DFT results

In-Ga-Zn oxide (amorphous, 4:2:3 metal atomic ratio), O atom (bonded to 1 Ga and 2 Zn; to 1 Ga and 3 Zn without the defect; 2.93 Å from the defect) at an O vacancy holding two H (charge 0; as two H on metals; the missing O was bonded to 3 In; nearest metals In at 1.9 Å, In at 2.2 Å, In at 2.3 Å, Zn at 2.9 Å and Zn at 3.2 Å) by LAK on r2SCAN geometries (remark: such values missed their lab check; a learned potential made the glass) → quadrupole coupling C_Q of ¹⁷O -3.77 MHz
a-InGaZnO₄, O atom (bonded to 1 Ga and 2 Zn; 2.85 Å from the defect) at interstitial H (charge +1; as a hydroxyl; nearest metals Zn at 2.3 Å, Zn at 2.4 Å, Zn at 2.5 Å, In at 2.5 Å and In at 2.7 Å) by HSE06 on r2SCAN geometries (remark: such values missed their lab check; a learned potential made the glass) → quadrupole coupling C_Q of ¹⁷O -4.70 MHz
a-Ga₂O₃, O atom (neighbours Ga at 1.92 Å (which has 4 O), Ga at 1.99 Å (5 O), Ga at 2.02 Å (5 O); 2.51 Å from the defect) at interstitial H (charge -1; as H on metal; nearest metals Ga at 1.7 Å, Ga at 1.8 Å, Ga at 2.6 Å, Ga at 3.2 Å and Ga at 3.4 Å) by HSE06 on r2SCAN geometries (remark: such values missed their lab check; a learned potential made the glass; usually not the lowest form at this charge) → quadrupole coupling C_Q of ¹⁷O -3.37 MHz, field-gradient asymmetry η 0.82
In-Ga-Zn oxide (amorphous, 1:3:2 metal atomic ratio), O atom (bonded to 1 In, 1 Ga and 1 Zn; 3.56 Å from the defect) at interstitial H (charge +1; as a hydroxyl; nearest metals Zn at 2.2 Å, Zn at 2.4 Å, Ga at 2.4 Å, Zn at 2.5 Å and Zn at 2.5 Å) by r²SCAN (remark: such values missed their lab check; a learned potential made the glass) → quadrupole coupling C_Q of ¹⁷O 5.11 MHz, field-gradient asymmetry η 0.21